1. [Al(OH)<sub>3</sub>(H<sub>2</sub>O)<sub>2</sub>] (solvent: water), trigonal bipyramidal, singlet: B3LYP-D4/C-PCM with 12 explicit outer waters d<sub>avg</sub>(Al–OH) 1.790 angstrom, ⟨r(Al–OH2)⟩ 1.985 angstrom, mean number of H-bonds donated by the solute to the outer waters 6, mean number of hydrogen bonds donated to the solute by outer-shell water molecules 5.5